Computed values

amorphous HfO2 surface bearing 6.7 OH groups per nm², tris(cyclopentadienyl)lanthanum adsorbed on a full inhibitor layer of (dimethylamino)trimethylsilane (bound by SiMe3(NMe2) + H* → SiC3H9* + C2H7N; 2.5 per nm²), less one molecule per cell,, 1.19 nm² supercell | ωB97M-V//r2SCAN+rVV10 (remark: not checked against measurements; one patch of a glass that a learned potential made) | adsorption energy for molecular (undissociated) adsorption, negative if favorable -1.47 eV
clean TiN(100), bis(acetylacetonato)dicarbonylruthenium adsorbed on a full inhibitor layer of butanethiol (bound by BuSH → C4H9S* + ½ H2; 5.6 per nm²), less one molecule per cell,, 1.78 nm² supercell | r2SCAN+rVV10 (remark: not checked against measurements; its electronic state is in doubt; the reference layer relaxed to a lower form) | adsorption energy for molecular (undissociated) adsorption, negative if favorable -0.59 eV
bare ruthenium(0001), tris(dimethylamino)silane adsorbed on a full inhibitor layer of butanethiol (bound by BuSH → C4H9S* + ½ H2; 5.7 per nm²), 1.57 nm² supercell | optB88-vdW//r2SCAN+rVV10 (remark: not checked against measurements) | adsorption energy for molecular (undissociated) adsorption, negative if favorable -0.72 eV
bare tungsten(110), (cyclopentadienyl)tris(dimethylamido)hafnium adsorbed on a full inhibitor layer of butyltrihydroxysilane (bound by Si(nBu)(OH)3 → SiC4H11O3* + ½ H2; 5.4 per nm²), less one molecule per cell,, 1.48 nm² supercell | rev-vdW-DF2//r2SCAN+rVV10 (remark: not checked against measurements; the reference layer relaxed to a lower form) | adsorption energy for molecular (undissociated) adsorption, negative if favorable -0.67 eV